Calculated properties

Formula	Space group	Method	Remark	Mixing energy relative to Li$_2$ZnCl$_4$ and Li$_2$CdCl$_4$ in the I41/amd structure [meV per atom]
ordered Li$_2$Zn$_{0.5}$Cd$_{0.5}$Cl$_4$	F-43m	SCAN	doubtful: it includes the strain energy of another functional's geometry	4.262